DFT results

When the Si-transfer step from adsorbed SiCH3 to the Ru(0001) surface, SiCH3* → CH3* + Si* is calculated with r2SCAN+rVV10//rev-vdW-DF2 (remark: the same calculation in rev-vdW-DF2 missed its lab check), the activation energy from the adsorbed reactant is 1.14 eV.

When cyclo[CH2CH2CH2CH2CH2CH2]* → cyclo[CH2CH2CH2CH2CH2CH]* + H* on Mo(321) is calculated with rev-vdW-DF2 (remark: this method missed its lab check), the activation energy from the adsorbed reactant is 0.59 eV and the apparent activation energy relative to the gas-phase reactant is -0.10 eV.